transition-state theory on HSE06-D3(BJ)//r2SCAN+rVV10 gives the reaction Mg-O-H* + ZnEt2 → Mg-O-ZnEt* + C2H6 (next cycle's ligand exchange; following O-H* + MgCp2 → O-Mg(C5H5)* + CpH and then O-Mg(C5H5)* + H2O → O-Mg(OH)* + CpH; the grafted Mg is bonded to two O and one OH of the surface) on SiO₂(101) (α-cristobalite, 4.9 single silanols/nm²) (calculated in a cell of 1.63 square nanometers) (remark: r2SCAN+rVV10 missed its lab check on barriers; other bonds change too; the starting surface has a lower form) a log10 of the rate constant of crossing the barrier in s⁻¹ (from the adsorbed state, 100 °C) of 10.5, a log10 of the rate constant of crossing the barrier in s⁻¹ (from the adsorbed state, 200 °C) of 10.9, a log10 of the rate constant of crossing the barrier in s⁻¹ (from the adsorbed state, 300 °C) of 11.2 and a log10 of the rate constant of crossing the barrier in s⁻¹ (from the adsorbed state, 400 °C) of 11.4.